First-principles data

RPBE//r2SCAN+rVV10 run on 4H-SiC(112̄0), clean before adsorbing 7.5 S nm⁻², reaction 1/2 S2(g) → S(surface), 1.07 nm² supercell (remark: r2SCAN+rVV10 missed its lab check on metals) finished: integral reaction energy at this coverage, averaged from zero coverage = -1.74 eV, interval-averaged reaction energy (coverage from 3.7/nm² to the current coverage) = -1.53 eV
r2SCAN+rVV10 run on initially bare Ge(100), with buckled dimers (p(2×2)), after adsorbing 0.8 S per nm², reaction 1/2 S2(g) → S(surface), 1.28 nm² cell (remark: this method missed its lab check on metals) finished: integral reaction energy at this coverage, averaged from zero coverage = -1.64 eV
RPBE//r2SCAN+rVV10 run on Si(111) (top Si atoms each bonded to one OH) after replacing 0.9 OH/nm² with Cl, reaction OH(surface) + 1/2 Cl2(g) → Cl(surface) + 1/2 O2(g) + 1/2 H2(g), 1.15 nm² supercell (remark: r2SCAN+rVV10 missed its lab check on metals) finished: integral reaction energy at this coverage, averaged from zero coverage = 1.30 eV